## InIr5 (P-3m1)
DFT (r2SCAN) results
formation energy: 0.13 eV per atom

## Ir2SnGe (P-6m2), superlattice period 3 + 3
DFT (r2SCAN) results
formation energy: -0.24 eV per atom

## Ti3V3MoFe (R-3), superlattice period 2 + 2
DFT (r2SCAN) results
formation energy: 0.08 eV per atom

## Ti2GaC (R3m)
RPA@r2SCAN results
formation energy: -0.77 eV per atom

## Hf2TaNbCr8 (P-4m2), superlattice period 1 + 1
TM results
remark: doubtful: it includes the strain energy of another functional's geometry
formation energy: -0.07 eV per atom

## Li2SiTe3 (Imm2)
TM results
remark: doubtful: it includes the strain energy of another functional's geometry
formation energy: -0.51 eV per atom

## CrFePt6 (Pmma), 2 + 2 superlattice
DFT-PBEsol results
formation energy: -0.20 eV per atom

## SrPt2GeSi (P4/nmm)
WC results
remark: doubtful: it includes the strain energy of another functional's geometry
formation energy: -0.90 eV per atom

## GaAlO2 (R-3m)
DFT-PBEsol results
formation energy: -2.28 eV per atom

## Ti8VMo (P4/n), superlattice period 2 + 2
PET-MAD-S 1.6 (machine-learned potential) results
formation energy: 0.02 eV per atom

## IrSn2 (Fm-3m)
PET-OMAD-S (machine-learned potential) results
formation energy: -0.31 eV per atom

## Ag5Pd5Sn2 (Pmma), superlattice period 2 + 2
rMS-RPBEl results
remark: doubtful: it includes the strain energy of another functional's geometry
formation energy: -0.23 eV per atom

## 2H-CuGaO2 (P6_3/mmc)
RPA@r2SCAN results
formation energy: -1.58 eV per atom

## Ir3PtNi2 (P3m1)
DFT-PBEsol results
formation energy: 0.11 eV per atom

## Nb2V2CrMoAl2 (Pmn2_1), superlattice period 2 + 2
SevenNet-0 (machine-learned potential) results
formation energy: -0.21 eV per atom

## InGa2As2Sb (Imm2)
DFT-PBEsol results
formation energy: -0.18 eV per atom

## CuAgAl2O4 (R-3m), superlattice period 1 + 1
DFT-PBEsol results
formation energy: -2.07 eV per atom

## Hg2SnGeAs4 (I-4)
vdW-DF2 results
remark: doubtful: it includes the strain energy of another functional's geometry
formation energy: 0.16 eV per atom

## Cr3Si-type V3Pt
GAM results
formation energy: -0.28 eV per atom

## Sc6Ru4FeCo (Pmmm), superlattice period 1 + 1
hybrid DFT (HSE06) results
remark: doubtful: it includes the strain energy of another functional's geometry
formation energy: -0.55 eV per atom

## PdSn (Pnma)
SOGGA11 results
remark: doubtful: it includes the strain energy of another functional's geometry
formation energy: -0.66 eV per atom

## Ti2Co2SiGe (Pmc2_1), superlattice period 4 + 4
hybrid DFT (HSE06) results
formation energy: -0.57 eV per atom

## FeNiGe2 (P6/mmm), superlattice period 2 + 2
PET-OMat-S (machine-learned potential) results
formation energy: -0.19 eV per atom

## NbMo2Ru3 (P-6m2)
SOGGA11 results
remark: doubtful: it includes the strain energy of another functional's geometry
formation energy: 0.04 eV per atom